First-principles data

rev-vdW-DF2 predicts that subsurface interstitial O under the Co/Si-terminated CoSi2(110) surface (1.2 O atoms/nm², most stable site 2.15 to 4.3 Å deep) has a largest displacement of a host atom of 0.55 Å and a strain energy of the host lattice of 1.75 eV. rev-vdW-DF2 gives an interstitial oxygen impurity just beneath the (111) face of iridium (the most weakly bound atom of an adsorbed layer of 15.5 O atoms/nm² (9 per cell), with the others left on the surface, most stable site up to 2.15 Å deep) (remark: metastable, as a structure with a displaced host atom lies lower) a largest displacement of a host atom (in the cell, from all its O atoms together) of 0.50 Å and a strain energy of the host lattice (in the cell, from all its O atoms together) of 2.65 eV.